Crystal, Symmetry, Case, Method, Remark, Result
ScPSe3S, P-1, substitutional N on the S site (NS), HSE06, -, transition level above valence band (+1/-1) 0.55 eV; transition level below conduction band (+1/-1) 1.45 eV
ScSn3, Cmcm, "(110) surface, ending in Sn over Sn, Sn and Sc", r2SCAN, -, outer atoms move out from slab middle (Sn) -0.32 Å
Mg3Al14O24, Cm, "substitutional N on the O site (NO), 2a position with (x, y, z) = (0.92, 0, 0.3)", r²SCAN with HSE06 band edges, -, emission width at 300 K (electron capture at charge 0) 0.86 eV
BaGe2O5, Cmce, substitutional K on the Ba site (KBa), r²SCAN with HSE06 band edges, further charges may be stable, transition level above valence band (0/-1) 1.13 eV; transition level below conduction band (0/-1) 2.78 eV
Zr3O3N2, Cm, "N on the O site (NO), 2a position with (x, y, z) = (0.55, 0, 0.01)", r²SCAN with HSE06 band edges, further charges may be stable, transition level above valence band (0/-1) 0.43 eV; transition level below conduction band (0/-1) 3.45 eV
alpha-Al2O3, R-3c, Ca on Al's site next to a vacancy of Al, HSE06, Ca_Al–v_Al(-4) may not be converged; Ca_Al–v_Al can rearrange into a lower defect, net spin moment (charge -4) 0 μB
defect chalcopyrite ZnGa2S4, -, "vacant S site (VS), at the allowed chemical potentials that minimize its formation energy", r²SCAN with HSE06 band edges, further charges may be stable, formation energy with Fermi level in mid gap 1.74 eV
Na4MoO2N2, P-1, "(2-21) surface, ending in Na (out of Na4MoO2) over N, Na3MoO2 (out of Na4MoO2) and N, from the bulk band edges", HSE06, -, ionization energy 4.53 eV
CaAuIn, Pnma, "(001) surface, ending in Ca over Au", r2SCAN, -, outer atoms move out from slab middle (Ca) -0.12 Å
Ca6Ga2O, P21/c, "(10-1) slab, terminated by Ca over Ca and Ca", r2SCAN, -, surface energy 0.63 J/m²
GeS2, I-42d, "substitutional Sb on the Ge site (SbGe), at the allowed chemical potentials that minimize its formation energy", r²SCAN with HSE06 band edges, -, formation energy with Fermi level at valence band top (charge +1) -0.53 eV; formation energy with Fermi level at valence band top (charge 0) 1.21 eV; formation energy with Fermi level at valence band top (charge -1) 3.18 eV
Ba2Mn2OSe2F2, I4/mmm, "(101) slab, terminated by Ba over F, from the bulk band edges", HSE06, -, electron affinity 0.61 eV